formula & space group & functional & E_f [eV per atom] \\
\hline
Sc2Zn6Ge3 & P-62m & r2SCAN & -0.3 \\
Np₂CmO₆ & C2, monoclinic & r2SCAN+U & -3.5 \\
TiNpScO₆ & P4₂nm, tetragonal & r2SCAN & -3.4 \\
AuPd₃Ba₈ & R3̄m, rhombohedral & r2SCAN+rVV10 & -0.4 \\
YNb₃P₆O₂₄ & R3, rhombohedral & r2SCAN & -2.7 \\
C₁₆H₁₂BrClO₂S & P1̄, triclinic & r2SCAN+rVV10 & -0.1 \\
Fe₂MnCr & F4̄3m, cubic & r2SCAN & 0.1 \\
C12H11NO3 & P-1 & r2SCAN+rVV10 & -0.2 \\